| Compound | System | Method | Minimum Ge–O_ligand bond length [Å] | Longest bond length from Ge to the ligand's O [Å] | Shortest Ge–OH bond length [Å] | max. germanium–hydroxide bond length r(Ge–OH) [Å] |
|---|---|---|---|---|---|---|
| [Ge(H3SiO4)2(OH)2] in water | tetrahedral, singlet, ligand bound by 2 O, protonated at O ×6; ligand, in any protonation state: silicate | B3LYP-D4/C-PCM with no outer waters | 1.765 | 1.774 | 1.757 | 1.767 |
| aqueous [Ge(HO2)2(OH)3]⁻ | trigonal bipyramidal, singlet, ligand bound by 2 O, protonated at O ×2; ligand, in any protonation state: peroxide | B3LYP-D4/C-PCM with no outer waters | 1.912 | 1.927 | 1.813 | 1.820 |